Simulation summary

* pristine Ta(110), ordered monolayer of the phosphonic acid C11H23O3P (R-PO(OH)2 → RPO3H* + ½ H2, R = undec-10-enyl), coverage 4.35 molecules nm⁻², 1 per surface cell: optB88-vdW on rev-vdW-DF2 geometries (remark: this kind of calculation missed its lab check; such changes were mostly too negative; noisy by about 0.05 eV) change in work function on coating -2.19 eV
* bare rutile SnO2(110), ordered monolayer of the amine C18H39N (R-NH2 → RNH2*, R = octadecyl), coverage 4.66 molecules nm⁻², 2 per surface cell: BEEF-vdW on rev-vdW-DF2 geometries (remark: this kind of calculation missed its lab check; sensitive to the slab's thickness; such changes were mostly too negative; not every molecule is bonded to the surface) change in work function on coating (the step in the vacuum level, with no band bending) -2.19 eV
* H-terminated Ge(111) (one H per surface Ge atom), ordered monolayer of the alkyne C12H5F17 (Ge-H* + R-C≡CH → Ge-CH=CHR*, R = 1H,1H,2H,2H-perfluorodecyl), coverage 2.41 molecules nm⁻², 1 per surface cell: optB88-vdW on rev-vdW-DF2 geometries (remark: this kind of calculation missed its lab check; such changes were mostly too negative) change in work function on coating (the step in the vacuum level, with no band bending) 0.64 eV
* bare La2O3(0001) in its hexagonal polymorph, ordered monolayer of the sulfonic acid C18H38O3S (R-SO3H → RSO3* + H*, R = octadecyl, H* on a surface anion), coverage 4.99 molecules nm⁻², 2 per surface cell: r2SCAN+rVV10 on rev-vdW-DF2 geometries (remark: this kind of calculation missed its lab check; such changes were mostly too negative; includes a rearrangement of the surface) change in work function on coating (the step in the vacuum level, with no band bending) -0.01 eV